First-principles data

We ran DFT (PBE) on InPb in R-3m and found that its density of states within about 0.2 eV of the Fermi level is 0.468 states/eV per atom, its mean Fermi velocity is 11.43 10⁵ m/s, its Drude plasma energy (mean over directions) is 7.867 eV, its Drude plasma energy (in the basal plane) is 7.864 eV, its Drude plasma energy (along c) is 7.874 eV and its resistivity times mean free path, ρλ (mean over directions) is 9.893 10⁻¹⁶ Ω m².